Simulation summary

α-cristobalite SiO2(101) at a hydroxyl coverage of 4.9 nm⁻² (one OH per silanol Si), reaction O-InMe2* + tBuOH → O-InMe(OtBu)* + CH4 (co-reactant's ligand exchange; following O-H* + InMe3 → O-InMe2* + CH4; the grafted In is bonded to one O and one OH of the surface), cell area 1.63 nm²; transition-state theory on HSE06-D3(BJ)//r²SCAN+rVV10 with a ωB97M-V cluster correction (remark: r2SCAN+rVV10 missed its lab check on barriers); log10(k/s⁻¹) from the adsorbed state at 100 °C -3.7; log10(k/s⁻¹) from the adsorbed state at 200 °C -0.1; log10(k/s⁻¹) from the adsorbed state at 300 °C 2.2; log10(k/s⁻¹) from the adsorbed state at 400 °C 3.9
a free-standing (001) film of 6 cation layers cut from α-PbO2-type (Pbcn) GeO2, indexed on a 4.3 × 5.3 × 4.8 Å cell, 2×1 cell, with 5 H2O taken up on each face per 46 Å² cell; LDA on r²SCAN+rVV10 geometries (remark: not checked against measurements; some molecules are loosely bound and turn easily; sensitive to the arrangement of H); absolute vacuum-level difference between the two surfaces 0.00 eV
O-covered Mo(110) (0.50 ML, threefold sites, 2×1), surface Mo atom (bonded to O and 10 Mo, and to Cl of the adsorbate; 1.0 Å below the adsorbate-free surface's top heavy atom; one of 2 alike) beside intact adsorbed HfCp2Cl2, coverage 0.89 × 10¹⁴ cm⁻²; r²SCAN on r²SCAN+rVV10 geometries; ground-state Bader charge of Mo 0.41 e; final-state Bader charge of Mo, including the core-hole charge -0.02 e
RhCl(PF3)2* dissociation into RhCl(PF3)* and PF3* on Rh(211) with 7.3 preadsorbed CO per nm², supercell area of 1.78 nm²; rev-vdW-DF2 (remark: this method missed its lab check on clean surfaces' barriers); Ea,app (from the gas-phase reactant) -3.05 eV
In-Ga-O in the amorphous phase (In:Ga at. ratio 2:1), O atom (bonded to 1 In and 2 Ga; 2.93 Å from the defect) at an O vacancy holding two H (charge +2; as one H on metal and a hydroxyl; the missing O was bonded to 4 In; nearest metals In at 2.1 Å, In at 2.2 Å, In at 2.5 Å, In at 2.6 Å and Ga at 3.6 Å); DFT-r2SCAN (remark: not checked against measurements; a learned potential made the glass; without the cell's charged background, about 0.2 eV higher per unit of positive charge; with the core hole its sign may differ); O 1s BE shift (initial state only) vs. mean O BE of the defect-free film 0.40 eV; initial-state ΔBE(O 1s) vs. the same atom without the defect 0.27 eV
HZO (space group No. 7), substitutional Sr impurity at the Hf site neighboring a substitutional Al impurity at the Hf site, polar orthorhombic phase, alternating Hf/Zr (001) layers, charge state -3; DFT-r2SCAN; mean QTAIM charge q(O) of 2 atoms 4.1 Å from the centre of the defect -1.33 e; Zr Bader charge (one atom, 4.9 Å from the defect center) 2.65 e
unmodified tantalum (110), ordered monolayer of the sulfonic acid C4H10O3S (R-SO3H → RSO3* + ½ H2, R = butyl), grafting density 5.21 molecules/nm², 2 per simulation cell; rev-vdW-DF2 (remark: this kind of calculation missed its lab check); monolayer thickness d between the uppermost atoms of the uncoated substrate and of the molecules, neglecting H 7.6 angstrom
an interstitial O2 molecule in amorphous In-Ga-Zn oxide (In:Ga:Zn = 1:2:1); DD-PBE0 (remark: a learned potential made the glass; not checked against measurements; it may sooner change its charge at most sites; a lower hop is often missed; one hop doesn't show how mobile it is; the sites that gave a value needn't be typical); standard deviation across sites next to voids of the minimum single-jump diffusion barrier of O2 (q = 0) 1.04 eV
near-interfacial V_O in an amorphous HfO2/Al2O3 bilayer, both layers amorphous, interface 1, depth 3.0 Å into a-HfO2, 3 hafnium neighbors; DFT-HSE06 (remark: one site in one model); net spin moment, q = +2 0.00 Bohr magnetons; d_min(Hf–Hf) across the vacancy, q = +2 3.45 angstrom
Ga-Zn-O in the amorphous phase (Ga:Zn at. ratio 1:2), Zn atom (bonded to 4 O; 3.36 Å from the defect) at an O vacancy (charge 0; the missing O was bonded to 1 Ga and 2 Zn; nearest metals Zn at 1.6 Å, Zn at 1.6 Å, Ga at 1.6 Å, Zn at 3.3 Å and Zn at 3.4 Å); DFT-r2SCAN (remark: not checked against measurements; a learned potential made the glass; with the core hole its sign may differ); Zn 1s BE shift (initial state only) vs. mean Zn BE of the defect-free film -0.52 eV; initial-state ΔBE(Zn 1s) vs. the same atom without the defect -0.37 eV
indium gallium zinc oxide (space group No. 160), substitutional K impurity at the In site; DFT-HSE06 (remark: the host's gap may be too narrow); acceptor ionization energy (0/1-) 0.76 eV; (0/1-) CTL below the CBM 2.29 eV
tetragonal (P42/nmc) ZrO2 co-doped with 3.12 at.% Zn and 3.12 at.% Mo (cation basis), fully relaxed, single Zr30ZnMoO64 SQS; HSE06 on r²SCAN+rVV10 geometries (remark: not checked against measurements); highest occupied energy level vs. that of the polar Pca2_1 polymorph, aligned on the anions -0.18 eV; ΔE_CBM vs polar Pca21 phase (anion alignment) 0.33 eV
rhombohedral perovskite lanthanum aluminate, Si diffusing interstitially, path: the lowest for long-range travel, charge +4; DFT-r2SCAN (remark: rough, as the host's stress is far from linear; depends on the cell's size; a rival form or path lies close; not checked against measurements); energy barrier to migration with the cell volume changed hydrostatically by -1.5% 1.075 eV; energy barrier to migration with the cell volume changed hydrostatically by +1.5% 0.854 eV; diffusion barrier at +2% equibiaxial strain in the (001) plane 1.070 eV; migration energy at -1% strain under uniaxial stress along [100], most favorable orientation 1.057 eV
dissociation of adsorbed Al(N(CH3)2)2 into adsorbed Al(N(CH3)2) and N(CH3)2 on Al/Ru-terminated RuAl(110); rev-vdW-DF2 (remark: this method missed its lab check); ETS − EIS, with the adsorbed reactant as initial state 0.56 eV
a-InGaZnO (In:Ga:Zn = 10:1:1), O atom (of those within 4 Å) whose 1s level changes most at an O vacancy (charge 0); LAK with a full core hole on r²SCAN geometries (remark: such values missed their lab check; a learned potential made the glass; some sites may ionize in a larger cell; some sites aren't minima in HSE06; some sites include a lasting rearrangement of the glass); onset energy E_onset of the O K absorption edge at 0.25 Mb (average of the 8 sites with a first coordination shell of 4 In, 1 eV broadening, calibrated against the measured ZnO peak) 531.11 eV; E_centroid (O K-edge XAS, 528–548 eV, 1 eV broadening, calibrated to expt. ZnO peak, avg. of 26 sites) 538.23 eV; centroid energy Ec of the O K-edge X-ray absorption spectrum (integration window 528–548 eV, 1 eV broadening, measured ZnO peak as energy calibrant, smallest value for 26 sites) 537.96 eV; centroid energy Ec of the O K-edge X-ray absorption spectrum (integration window 528–548 eV, 1 eV broadening, measured ZnO peak as energy calibrant, largest value for 26 sites) 538.83 eV; 1-standard-deviation spread in the center of gravity of the O K-edge absorption spectrum over 26 sites 0.23 eV; centroid of the O K-edge X-ray absorption spectrum from 528 to 548 eV, broadened by 1 eV, aligned to the experimental peak of ZnO and averaged over the 4 O sites coordinated by 2 In and 1 Ga 538.44 eV
surface reaction Mo(NH)(PF3)(ads) → Mo(PF3)(ads) + NH(ads) on Mo/N-terminated β-Mo2N(001); harmonic transition-state theory on RPBE//rev-vdW-DF2 (remark: close to its periodic image, so may depend on the cell's size; only an estimate, as no saddle converged); log10(k1/s⁻¹), forward step, T = 200 °C 10.4; log10(k1/s⁻¹), forward step, T = 300 °C 11.0; log10(k1/s⁻¹), forward step, T = 400 °C 11.4; log10 of the reverse rate coefficient in s⁻¹ per surface site at 300 °C, for unit coverages of the reacting species 11.9
In-Zn-O in the amorphous phase (In:Zn at. ratio 1:2), O atom (bonded to 1 In and 3 Zn at 1.93 to 2.11 Å), melt-quench model no. 4, without defects; r²SCAN with semicore states (remark: such values missed their lab check; a learned potential made the glass); C_Q(¹⁷O) 2.80 MHz
scandium trialuminide (space group No. 221), Cu₃Au-type, simple shear on the (001) plane in the [100] direction, other stress components relaxed; RPBE; shear stress (true) at 21% applied shear strain 8.28 GPa
Ru(0001) (clean), band of the symmetric Ru-N stretch of N bonded to two C and two Ru (mixed with the motion of the slab's own bonds; one mode per cell) at the reacting site before the step NMe2* → NMe* + CH3* (earlier: NMe2 is adsorbed alone), 1.0 nm² surface cell; rev-vdW-DF2; average interatomic distance in the bonds that stretch 2.142 angstrom
dissociation of adsorbed SiH2Cl2 into adsorbed SiH2Cl and Cl on CH2CHCH2-precovered Ni/Si-terminated NiSi(111) (1.7 CH2CHCH2/nm²), supercell area of 1.16 nm²; rev-vdW-DF2 (remark: the saddle is mainly another motion than the bond's breaking); Si-Cl bond length in the transition state (breaking bond) 2.08 angstrom; magnitude of the imaginary vibrational wavenumber at the saddle point, slab kept rigid 33 cm⁻¹; net adsorbate charge at the transition state from Bader analysis -0.10 e; ZPE(TS) − ZPE(reactant state) -0.01 eV
H-doped MgZnO2 (Pmc2₁), 6.25% H_O, 2.6×10²¹ cm⁻³, ordered alloy, periodic array of neutral dopants, site beside 2 Mg and 2 Zn, at the undoped r2SCAN lattice, site symmetry m, no spin-orbit coupling; DFT-r2SCAN (remark: not checked against measurements; another form is close in energy, and other methods may prefer it); Fermi level position above the CBM (pristine host, same electron density, compensating jellium) 1.576 eV
monoclinic hafnium oxide, O monovacancy neighboring a substitutional W impurity at the Hf site, O site type: 4 × Hf at mean 2.20 Å, spin polarization 1 μB at q = +1 and 2 μB at q = 0; HISS; configuration coordinate displacement ΔQ for the +1/0 transition 2.01 amu^½ Å; ΔR_max between charge states +1 and 0 0.09 angstrom
reaction TiCpCl3* → TiCl3* + (Cp)* on Al-terminated Al3Ti(110) precovered with 17.1 H per nm², supercell area of 1.4 nm²; harmonic transition-state theory on r²SCAN+rVV10//rev-vdW-DF2 (remark: the same calculation in rev-vdW-DF2 missed its lab check on clean surfaces' barriers; the layer rearranges into a higher form than its reference, and a lower one may exist; the search may have missed a lower arrangement of the layer; the path may rise further; only an estimate, as no saddle converged; may be too fast, as any rise to the separated fragments isn't counted); log10(k1/s⁻¹), forward step, T = 200 °C -1.8; log10(k1/s⁻¹), forward step, T = 300 °C 0.8; log10(k1/s⁻¹), forward step, T = 400 °C 2.6
zinc-blende AlP (space group F-43m), B on P's site, neutral, 2 unpaired electrons; HSE06 (partly with r²SCAN force constants) + T-matrix and Boltzmann transport (remark: the same calculation in r2SCAN missed its lab check; leaves out scattering by the defect's spin or reorientation; rough, as its electronic state depends on the k-points; rough, as an atom is too loosely held to be harmonic); lattice thermal conductivity κL (300 K, 1e17 defects/cm³) 105 W/(m K); phonon thermal conductivity at 300 K and a defect density of 1 × 10¹⁸ cm⁻³ 99.6 W/(m K); κph (T = 300 K, n_def = 1 × 10¹⁹ cm⁻³) 78.3 W/(m K); κph (T = 300 K, N_def = 1 × 10²⁰ cm⁻³) 38.3 W/(m K); lattice thermal conductivity at 300 K for a defect concentration of 1 × 10²¹ cm⁻³ 11.2 W/(m K)
sapphire (alumina), substitutional N impurity at the O site neighboring a substitutional Ca impurity at the Al site, charge -1, spin 1/2, about C1 symmetry, nucleus: O with 4 Al at 1.85 to 1.97 Å, 2.63 Å from the atom with the most spin; r²SCAN on HSE06 geometries; ¹⁷O NQCC 2.11 MHz; Voronoi atomic spin population ρ 0.025 electrons
bare GaN(10-10), recoil ejection of N from the surface, kick along the outward normal to the N atom, which has 4 N-Ga bonds to the surface and lies 0.91 Å below the highest atom, 0.99 nm² cell at 0 K; DFT-r2SCAN (remark: on a coarse k-mesh that may miss the band edges); calculated VBM–CBM gap of the slab before the recoil kick 1.92 eV
the aqueous oxidation of the Si-H bond of SiH2(NH2)-H (a cluster model of hydrogen-rich nitride or polysilazane) by HO2⁻, 3 further explicit waters, etchant at 1 mol/L, multistep oxidation; ωB97M-V/SMD//B3LYP-D4 (remark: this method missed its lab check; no saddle was found, so a constrained structure stands in for it); electronic energy of the first saddle point (Si–O bond formation) measured from the separated reactants -20.5 kJ mol⁻¹
bixbyite indium oxide (space group No. 206), In monovacancy neighboring a substitutional N impurity at the O site, indium site having 6 oxygen neighbours, mean distance 2.19 Å, excess of spin-up over spin-down worth 1 μB at charge +1 and 2 μB at charge 0, charge +1 relaxed to a metastable form; HISS (remark: one charge is never the lowest (negative U); the host also self-traps holes; such values missed their lab check); Eem for hole capture at q = 0 (vertical, if radiative) 0.59 eV
hexagonal lanthanum oxide (space group No. 164), O monovacancy neighboring a substitutional Zr impurity at the La site, charge +2, spin 1/2, on the O site with 4 La at a mean 2.39 Å, about C3v symmetry, nucleus: La with 7 O at 2.35 to 2.79 Å, 3.72 Å from the atom with the most spin; DD-PBE0 on HSE06 geometries; Voronoi atomic spin population ρ 0.030 electrons
a-InGaZnO (In:Ga:Zn = 2:1:3), O atom (bonded to 2 In and 2 Zn at 2.00 to 2.16 Å), melt-quench model no. 7, without defects; LAK on r²SCAN geometries (remark: such values missed their lab check; a learned potential made the glass); C_Q(¹⁷O) 2.82 MHz
bimolecular gas-phase abstraction step O + Ta(CH3O)5 → Ta(CH3O)4(HCHO) + OH; PW6B95-D3(BJ)//ωB97X-D3(BJ) (remark: the same calculation in ωB97M-V missed its lab check on activation energies; the saddle lies below the separated products); activation enthalpy at 298 K relative to the separated reactants on the triplet surface -59.8 kJ mol⁻¹
Al(CH3) adsorbed on Al/Cu-terminated η2-CuAl(001) (axes b < c < a); optB88-vdW//rev-vdW-DF2 (remark: the same calculation in rev-vdW-DF2 missed its lab check); E_form (ref. Al(s), CH4(g), H2(g)) 0.12 eV